{"formula": "unsupported 6-cation-layer Hf₀.₅Zr₀.₅O₂ (-111) slab cleaved from the monoclinic P21/c phase", "case": "Hf–Zr plane-alternated film, bare, 2 Sc_Hf and 1 V_O per cell of area 44 Å², dopants in the middle layers", "xc": "one-shot HSE06 on r2SCAN+rVV10 orbitals and geometries", "remark": "not checked against measurements", "E_sol, Sc from bixbyite Sc₂O₃, monoclinic HfO₂ given off [eV per Sc]": 0.710}